SiHI₃* on Ni/Si-terminated NiSi(111)
functional: optB88-vdW//rev-vdW-DF2
remark: the same calculation in rev-vdW-DF2 missed its lab check on binding energies
harmonic free energy of adsorption at 10 Pa (200 °C): 0.44 eV
harmonic free energy of adsorption at 10 Pa (300 °C): 0.70 eV
harmonic free energy of adsorption at 10 Pa (400 °C): 0.96 eV